Calculated properties

Crystal; Symmetry; System; Method; Result
Sr2NiCuSb2; P-6m2, #187; -2.4% biaxial strain in the (0001) plane; r²SCAN; ε⊥ (normal to the (0001) plane) 1.648 %
ZrAgAl2; P4/mmm; -; r²SCAN; formation energy -0.39 eV/atom